Calculated properties

Formula	Space group	Case	Method	Ionisation energy [eV]
α-O₄TeV (001)	-	O termination above OTe, from the bulk band edges	r2SCAN+U	5.68
AgGaGeSe4	I-4	(110) surface, ending in half a plane of Se over Ge, from the bulk band edges	r2SCAN+rVV10	5.99
double perovskite Ba₂MoNiO₆ (100)	Fm3̄m	O termination above 2 Ba, from the bulk band edges	HSE06	4.81
Ca2VO3	P-3m1	(10-10) surface, ending in CaO over VO, from the bulk band edges	HSE06	4.02
PdGeF6	R-3	(01-12) surface, ending in F over 2 F, from the bulk band edges	HSE06	10.14
CrO₇P₂Sr (100)	P2₁/c	Sr termination above O, from the bulk band edges	HSE06	4.02
Mg₃SSe₂ (010)	Cc	Mg₂SeS termination above Mg₂Se₂, from the bulk band edges	r2SCAN+rVV10	6.51
BaMnO₆SrW (100)	F4̄3m	O termination above BaSr, from the bulk band edges	r2SCAN+U	3.24